InGaZnO4 (amorphous, low density, 5.53 g/cm³), Ga atom (bonded to 5 O at 1.87 to 2.06 Å), defect-free, quenched sample 1; HSE06 on r2SCAN geometries (remark: such values missed their lab check; a learned potential made the glass; the sign means little, as η is near 1); NQCC C_Q for Ga-71: 17.2 MHz